Calculated properties

Hf3GeO8 in I-42m, interstitial O
functional: r²SCAN with HSE06 band edges
(2+/+) level relative to the valence band maximum: 0.54 eV
(2+/+) level's depth below the conduction band minimum: 5.84 eV
(+/0) level relative to the valence band maximum: 0.93 eV
(+/0) level's depth below the conduction band minimum: 5.45 eV
(0/2−) level relative to the valence band maximum: 2.53 eV
(0/2−) level's depth below the conduction band minimum: 3.85 eV

CaPbF6 in Fm-3m, #225, antimony at the lead position (Sb_Pb)
functional: HSE06
remark: further charges may be stable
(+/0) level relative to the valence band maximum: 5.31 eV
(+/0) level's depth below the conduction band minimum: 0.68 eV

CaF2 in Fm-3m, #225, sulfur at the fluorine position (S_F)
functional: HSE06
remark: further charges may be stable
(0/−) level relative to the valence band maximum: 4.83 eV
(0/−) level's depth below the conduction band minimum: 4.62 eV

SrBiS2F in P4/nmm, #129, fluorine-on-sulfur antisite defect (F_S), Wyckoff site 2c, atomic coordinates 0.25, 0.25, 0.81
functional: HSE06
remark: further charges may be stable; By its imaginary polar vibration the perfect crystal would distort at 0 K, and these numbers are for the undistorted form
(+/0) level relative to the valence band maximum: 1.22 eV
(+/0) level's depth below the conduction band minimum: 0.00 eV

ZnBeTe2 in Pmn2_1, #31, zinc-on-tellurium antisite defect (Zn_Te), Wyckoff position 2a (0, 0.86, 0.23)
functional: HSE06
(2+/+) level relative to the valence band maximum: 0.49 eV
(2+/+) level's depth below the conduction band minimum: 2.14 eV
(+/0) level relative to the valence band maximum: 1.03 eV
(+/0) level's depth below the conduction band minimum: 1.60 eV
(0/−) level relative to the valence band maximum: 1.45 eV
(0/−) level's depth below the conduction band minimum: 1.18 eV

Sr3B2S6 in C2/c, S on B's site
functional: r²SCAN with HSE06 band edges
(0/−) level relative to the valence band maximum: 1.36 eV
(0/−) level's depth below the conduction band minimum: 1.94 eV
(−/3−) level relative to the valence band maximum: 2.70 eV
(−/3−) level's depth below the conduction band minimum: 0.60 eV

Sr5Al2Sb6 in Pnma, O on Sb's site, site 8d at 0.17 0.56 0.17
functional: r²SCAN+rVV10 with HSE06 band edges
remark: further charges may be stable
(+/−) level relative to the valence band maximum: 0.80 eV
(+/−) level's depth below the conduction band minimum: 0.49 eV

Ca2TiO4 in Pnma, #62, lithium at the calcium position (Li_Ca), Wyckoff position 4a (0, 0, 0)
functional: r²SCAN with HSE06 band edges
remark: further charges may be stable
(0/−) level relative to the valence band maximum: 1.45 eV
(0/−) level's depth below the conduction band minimum: 4.38 eV